Simulation summary

- amorphous Zr₀.₄₆Sc₀.₂₂Hf₀.₁₈Al₀.₁₄O₁.₈₂: r2SCAN+rVV10 (remark: a learned potential made the glass; this method failed its lab check; its conductivities tend to be low) thermal conductivity at 600 K from Allen-Feldman theory 1.16 W/m·K
- amorphous Ti83Ta17 oxide: r2SCAN+rVV10 (remark: a learned potential made the glass; this method failed its lab check; its conductivities tend to be low) thermal conductivity at 600 K from Allen-Feldman theory 1.29 W/m·K
- amorphous Hf₀.₆₄Al₀.₂₉Zr₀.₀₇O₁.₈₅₅: r2SCAN+rVV10 (remark: a learned potential made the glass; this method failed its lab check; its conductivities tend to be low) thermal conductivity at 600 K from Allen-Feldman theory 1.05 W/m·K
- amorphous As₁₇Si₂₃Te₆₀: r2SCAN+rVV10 (remark: a learned potential made the glass; this method failed its lab check; its conductivities tend to be low) thermal conductivity at 100 K from Allen-Feldman theory 0.108 W/m·K, thermal conductivity at 150 K from Allen-Feldman theory 0.113 W/m·K, thermal conductivity at 200 K from Allen-Feldman theory 0.115 W/m·K, thermal conductivity at 250 K from Allen-Feldman theory 0.116 W/m·K, thermal conductivity at 400 K from Allen-Feldman theory 0.118 W/m·K, thermal conductivity at 500 K from Allen-Feldman theory 0.118 W/m·K